Calculated properties

r2SCAN run on Ge3Si3N8 in P31c, +1% biaxial strain in the (0001) plane finished: relative change in the (0001) interplanar spacing = -0.548 %
PBE+D3(BJ) run on Re2Sn2S7Se in P3m1, -1% biaxial strain parallel to (0001) finished: relative change in the (0001) interplanar spacing = 0.356 %
PBEsol run on Al3Mn6ZrAs3 in P-6m2, +3% biaxial strain parallel to (0001) finished: relative change in the (0001) interplanar spacing = -1.038 %
PBEsol run on ZnCdO2 in P3m1, -2% biaxial strain parallel to (0001) finished: relative change in the (0001) interplanar spacing = 1.892 %
PBE run on W2TaN3 in P-6m2, -2% biaxial strain parallel to (0001) finished: relative change in the (0001) interplanar spacing = 1.293 %
r2SCAN run on Cr2SbTe in P-6m2, -2.4% biaxial strain parallel to (0001) finished: relative change in the (0001) interplanar spacing = 2.318 %
r2SCAN run on Ga5InN6 in P3m1, +1.5% biaxial strain parallel to (0001) finished: relative change in the (0001) interplanar spacing = -0.754 %
PBE run on Al8P7As in R3m, +1.5% biaxial strain in the (0001) plane finished: relative change in the (0001) interplanar spacing = -0.743 %
r2SCAN run on Al2Ta7TiC6 in P3m1, -1.5% biaxial strain parallel to (0001) finished: relative change in the (0001) interplanar spacing = 1.087 %
LDA run on MnTe in P63/mmc, +2.4% biaxial strain parallel to (0001) finished: relative change in the (0001) interplanar spacing = -1.334 %
r2SCAN run on Ti2Si3C5 in R3m, +1.2% biaxial strain parallel to (0001) finished: relative change in the (0001) interplanar spacing = -0.597 %
PBE run on SnPbO2 in R3m, -3% biaxial strain parallel to (0001) finished: relative change in the (0001) interplanar spacing = 3.122 %
PBEsol run on InSbNi2O6 in R3, -1% biaxial strain parallel to (0001) finished: relative change in the (0001) interplanar spacing = 1.156 %
PBE+D3(BJ) run on W2Mo2S3Se5 in P3m1, -0.75% biaxial strain in the (0001) plane finished: relative change in the (0001) interplanar spacing = 0.273 %
PBE+D3(BJ) run on MoTaS2Se2 in P-6m2, +2.4% biaxial strain parallel to (0001) finished: relative change in the (0001) interplanar spacing = -0.784 %
PBEsol run on rhombohedral Al4C3, +1.5% biaxial strain parallel to (0001) finished: relative change in the (0001) interplanar spacing = -0.433 %